{"formula": "trigonal Sr3MnSn2O9 (10-10)", "sg": "No. 164", "case": "terminated by a half-occupied layer of O over SrSnO, 2 O and SrSnO, from the bulk band edges", "xc": "HSE", "ionization energy [eV]": 7.8}
{"formula": "hexagonal gadolinium sesquioxide (0001)", "sg": "No. 164", "case": "terminated by O over Gd, from the bulk band edges", "xc": "HSE", "ionization energy [eV]": 7.0}
{"formula": "monoclinic Gd4Al4O11 (001)", "sg": "No. 6", "case": "terminated by 2 O over Gd and Al2O, from the bulk band edges", "xc": "r²SCAN", "ionization energy [eV]": 3.9}
{"formula": "tetragonal ScMnAsO (102)", "sg": "No. 129", "case": "terminated by MnO over As, from the bulk band edges", "xc": "r²SCAN", "ionization energy [eV]": 4.3}